Within rVV10, HfTiTe4 in P2/m (at 1.5 GPa) is found to have a lowest optical phonon frequency at Γ (imaginary shown as negative) of 69.79 cm⁻¹.
AuAgSrGe₂ in I4̄m2, tetragonal was studied in hybrid DFT (HSE06), where its volume per atom equals 21.5 Å³/atom.
InZnAu₄La in I4̄m2, tetragonal was studied in DFT (r2SCAN), where its formation energy per atom equals -0.58 eV atom⁻¹.
Within DFT (PBEsol), Ti₂TaC₃ in P4/nmm, tetragonal is found to have an electron-phonon resistivity at 300 K of 22.2 uOhm cm.